Computed values

With GGA-PBE, we obtain for SiO2 (Imma) (+1.6% biaxial strain in the (100) plane) a calculated bandgap of 5.29 eV. In experiments on unstrained SiO2 (phase not stated), the band gap is 9.0 eV (300 K). Calculations on Zn2Mg2STe3 (Pm) (+1.6% biaxial strain in the (001) plane, other dimensions held) with HSE06@PBE yield a calculated bandgap of 1.35 eV. Calculations on WTaZrC3 (P-3m1) (-0.8% uniaxial strain along [1-100]) with GGA-PBE yield a calculated bandgap of 0.00 eV. Calculations on LaCa2CP (P4mm) with DFT-LDA yield a calculated bandgap of 0.00 eV. Calculations on Sn2TaS6 (P-3m1) with GGA-PBE yield a calculated bandgap of 0.00 eV. With GW (G0W0@PBE), we obtain for GeTiO3 (Amm2) a calculated bandgap of 3.90 eV. With GGA-PBEsol, we obtain for Al5Co2 (P63/mmc) a calculated bandgap of 0.00 eV. With HSE06@PBE, we obtain for Ga2AlBN4 (Pm) (-3% biaxial strain in the (001) plane, other dimensions held) a calculated bandgap of 3.60 eV.